DFT results

| Formula | Space group | System | Method | Remark | Result |
|---|---|---|---|---|---|
| Au₆CsFrSe₄ | No. 12 | - | HSE | - | volume 35 Å³/atom |
| AgMnSe₂ | No. 160 | - | DFT-LDA | doubtful: it relaxed to a cell whose proportions differ from the given one's by over 8% | volume 18 Å³/atom |
| Hf₂S₆Ti | No. 162 | - | optPBE-vdW | - | single-crystal elastic constant C33 32.21 GPa; single-crystal elastic constant C44 7.94 GPa; Poisson's ratio (Voigt–Reuss–Hill average) 0.228 |
| AgCo₃Ti₈ | No. 123 | - | MS-PBEl | - | net spin moment 0.1 μB per atom |
| LaAgSeSO8 | P3m1 | -1.2% biaxial strain in the (0001) plane | HSE | - | volume 16 Å³/atom |
| Zr3Fe2Cu | Cmmm | -1% biaxial strain in the (001) plane | BEEF-vdW | - | density of states N(E) averaged over approximately EF ± 0.2 eV 0.715 states/eV per atom |
| BrCClY₂ | No. 8 | Cm atomic arrangement | N12-SX | doubtful: it includes the strain energy of another functional's geometry | energy relative to the ordered P1 structure -0.063 meV/atom |
| Ir7Ni | Fm-3m | - | GGA-PBEsol | - | bulk elastic modulus 364 GPa |
| CoW₂ | No. 63 | - | GGA-PBEsol | - | volume 14 Å³/atom |
| As₂Ga₅Sb₃ | No. 160 | biaxially strained by -0.75% in the (0001) plane | CHGNet 0.3.0 (machine-learned potential) | - | volume 27 Å³/atom |
| Mg7Tl | P-6m2 | - | GGA-PBEsol | - | bulk elastic modulus 38 GPa |
| SeTe₇Zn₈ | No. 25 | shear strain of +1.2% between the [100] and [001] directions | HSE | doubtful | imaginary part of the refractive index at 589 nm 0.017; imaginary part of the refractive index at 193 nm 2.193 |